DFT results

[HSEsol] Ge3Si (P63mc): calculated direct gap Eg,dir = 0.688 eV